Formula	System	Theory	Shortest Br(adsorbate)-Ru(surface) bond length [angstrom]
Br₂/(2×2)-O/Ru(0001) with a quarter monolayer of hcp-site O	coverage 0.99 per nm², reacted: split into 2 × Br (on Ru), 1 Br-Br bond opened	vdW-DF2	2.67